Simulation summary

We ran HSE06 on Cs2 H6 Mn1 Na1(11-20) (No. 164) (6.2 Å thick film) and found that its ionization energy is 2.92 eV.
We ran PBEsol on SrFeOsO6 (P312) (remark: doubtful) and found that its speed of sound (shear waves, polycrystal) is 2.674 km s⁻¹, its elastic Debye temperature θ<sub>D</sub> is 379.2 K and its frequency of the highest optical mode at Γ in the computed cell is 688.0 cm⁻¹.
When ordered Cd<sub>0.75</sub>Hg<sub>0.25</sub>S (No. 38) is calculated with PET-OMat-S (machine-learned potential), the heat of formation is -0.51 eV/atom.
When neutral antisite niobium on the manganese sublattice (Nb<sub>Mn</sub>) (site 1 of 4) in Mn8 Nb1 Ru3 (No. 156) (simulation box of 36 atoms) is calculated with r2SCAN+rVV10, the mean density of states in a window of roughly ±0.4 eV centred on E<sub>F</sub> is 0.985 states/eV per atom.
We ran HSE12 on a freestanding sheet of Cu1 Ni1 S4 and found that its WF is 5.33 eV.
We ran PBEsol on gadolinium substituting for yttrium (Gd<sub>Y</sub>) in Ir1 Y1 Zn1 (No. 157) (substituted fraction x = 1/9) and found that its cell parameter a is 7.021 Å, its unit-cell parameter c is 3.892 Å, its average distance from the dopant site to its 11 nearest neighbors is 3.031 Å and its relative variation of the volume per atom is 0.135 %.
When Ni1 Y3 Zn2 (No. 10) is calculated with HSE06, the mean density of states in a window of roughly ±0.4 eV centred on E<sub>F</sub> is 0.530 states/eV per atom.
When As1 Ge1 Ni1 Zr1(100) (No. 129) (5.6 Å thick film) is calculated with PBEsol, the surface energy σ is 1.83 J m-2.
When Hg7 Se4 Te4 Zn1 (No. 156) is calculated with r2SCAN, the atomic volume is 31.7 Å3/atom.
When Co3 Mo3 Nb1 (No. 187) is calculated with SOGGA, the atomic volume is 13.1 Å3/atom.
When iodine substituting for sulfur (I<sub>S</sub>) (site 6 of 7) in S7 Se1 Ta3 W1 (No. 8) (substituted fraction x = 1/21) is calculated with BEEF-vdW, the mean density of states in a window of roughly ±0.4 eV centred on E<sub>F</sub> is 0.504 states/eV per atom.
When Bi1 Ni1 Sn1(11-20) (No. 166) (6.4 Å thick film) is calculated with PBEsol, the WF is 4.52 eV.